compound, system, theory, remark, "log10 kf (kf in s⁻¹, ZPE-corrected) at 125 °C", "log10 kf (kf in s⁻¹, ZPE-corrected) at 400 °C", log10 of the ZPE-corrected reverse rate constant in s⁻¹ at 125 °C, log10 of the ZPE-corrected reverse rate constant in s⁻¹ at 400 °C
normal Al-O bond near the interface of a-Al2O3 on a-SiO2, "0.6 Å into the amorphous Al2O3 from interface 1, total charge 0, reaction: Al-O + H2 → Al-H + H-O", r2SCAN+rVV10 + transition-state theory with a kT/h prefactor, one path at one site in one model; not checked against measurements, -13.4, -2.4, 5.9, 9.0